Calculated properties

| crystal | space group | case | theory | remark | result |
|---|---|---|---|---|---|
| tetragonal CoThSi3 (100) | #107 | 10.3 Å thin film | PBEsol | - | surface energy 1.58 J/m² |
| orthorhombic VScGe2 (100) | #31 | 3.7 Å thin film | PBE | - | mean distance to the nearest neighbour 2.585 Å; distance between the film's outermost nuclei 2.446 Å; shortest distance between two atoms 2.506 Å |
| InGaN2 | Pmc21 | (010) surface, 11.7 Å film | PBE+D3 | - | ionization potential 5.11 eV |
| trigonal Si2CGe (11-20) | #156 | 7.0 Å thin film | PBEsol | - | electron affinity 4.43 eV |
| trigonal Ti2HfN3 | #164 | - | PBEsol | - | bulk modulus 287 GPa |
| monoclinic GeP | #12 | free-standing 2D crystal, layer count 2 | PBE+D3(BJ) | doubtful: the k-mesh, or the interpolation on it, may be too coarse | mean distance to the nearest neighbour 2.360 Å; height between the outermost atoms 10.63 Å; mean spacing of the layers 5.715 Å |
| rhombohedral Ni2Al3 (0001) | #166 | 9.9 Å thin film | PBE | - | work function 4.28 eV |
| defect chalcopyrite Ga2ZnTe4 | #82 | neutral gallium vacancy (VGa) (site 2 of 2), supercell of 35 atoms | PBE | - | net spin moment of the cell 0.998 μB; largest spin moment on one atom 0.234 μB |
| trigonal InB2N3 | #156 | tin dopant on an indium site (SnIn) (site 2 of 2), 1 of 8 replaced | revPBE+D3(BJ) | - | computed gap between filled and empty levels 0.000 eV |
| InGaAlSb3 | P3m1 | neutral Al-on-Ga antisite, 24-atom cell | r2SCAN | - | mean outward shift of the defect site's first shell of neighbours 0.007 Å; largest shift of a host atom 0.009 Å |
| HfZrN2 | P-6m2 | - | SevenNet-l3i5 (machine-learned potential) | - | lowest optical phonon at the zone centre (negative if imaginary) 147.7 cm⁻¹ |
| eta-Sn4Au (001) | #68 | 6.6 Å thin film | PBE | - | work function 4.03 eV |